Within transition-state theory on optB88-vdW//r2SCAN+rVV10, the reaction [C2H6N]* + Ru(tmm)(CO)3 → [C2H6N]Ru(tmm)(CO)2* + CO (Ru(tmm)(CO)3 = tricarbonyl(trimethylenemethane)ruthenium) at a full inhibitor layer of (dimethylamino)trimethylsilane (bound by SiMe3(NMe2) → SiC3H9* + C2H6N*; 0.8 per nm²) on pristine amorphous HfO2 (cell footprint 1.19 nm², gas pressure set to 10 Pa) (remark: not checked against measurements; an unconfirmed saddle; one patch of a glass that a learned potential made; with estimated vibrations) is found to have a log10 of the net turnover frequency in s⁻¹ at 150 °C, neglecting competing reactions of -15.2, a log10 of the net turnover frequency in s⁻¹ at 250 °C, neglecting competing reactions of -12.2 and a log10 of the net turnover frequency in s⁻¹ at 350 °C, neglecting competing reactions of -10.4. The reaction O-H* + AlHMe2 → O-AlHMe* + CH4 (AlHMe2 = hydridodimethylaluminium) on a-SiO2 slab with 4.1 surface OH per nm² (surface cell area 1.45 nm²) was studied in HSE06-D3(BJ)//r2SCAN+rVV10 (remark: r2SCAN+rVV10 missed its lab check on barriers; one patch of a glass that a learned potential made; the slab has a lower form), where its surface reaction barrier starting from the adsorbed state equals 0.41 eV and its saddle-point energy relative to the isolated reactants equals -0.95 eV. Within transition-state theory on rev-vdW-DF2//r2SCAN+rVV10, the reaction [C3H4F3S]* + MoCl5 → Cl* + [C3H4F3S]MoCl4 at a full inhibitor layer of CF3C2H4SH (bound by CF3C2H4SH → C3H4SF3* + ½ H2; 5.6 per nm²) on clean (100)-oriented TiN surface (cell footprint 1.78 nm², gas pressure set to 10 Pa) (remark: not checked against measurements; from a constrained structure, not a true saddle; the final products' energy is unknown; the top may be a constrained point on the way into the layer; with estimated vibrations) is found to have a log10 of the net turnover frequency in s⁻¹ at 250 °C, neglecting competing reactions of -40.7, a log10 of the net turnover frequency in s⁻¹ at 400 °C, neglecting competing reactions of -32.2 and a log10 of the net turnover frequency in s⁻¹ at 550 °C, neglecting competing reactions of -26.7. The reaction Al(iBu)3 → C12H26Al* + H* (by C-H scission; Al(iBu)3 = triisobutylaluminium) at a full inhibitor layer of butanethiol (bound by BuSH → C4H9S* + ½ H2; 5.7 per nm²), less one molecule per cell, on bare Ru(0001) (1.57 nm² cell, gas at 10 Pa) was studied in transition-state theory on optB88-vdW//r2SCAN+rVV10 (remark: not checked against measurements; an unconfirmed saddle; assumes that the H is carried off; with estimated vibrations), where its log10 of the net turnover frequency in s⁻¹ at 150 °C, neglecting competing reactions equals 0.1, its log10 of the net turnover frequency in s⁻¹ at 250 °C, neglecting competing reactions equals -0.4 and its log10 of the net turnover frequency in s⁻¹ at 350 °C, neglecting competing reactions equals -0.7. Within r2SCAN+rVV10, the reaction MoCl5 → MoCl5* (between the inhibitors) at a full inhibitor layer of 1-octanethiol (bound by OctSH → C8H17S* + ½ H2; 6.1 per nm²), less one molecule per cell, on pristine W(110) (surface cell area 1.48 nm²) (remark: not checked against measurements; the inhibitors move aside, over an unknown barrier) is found to have a reaction energy to the adsorbed products, relative to the separated reactants of -4.24 eV.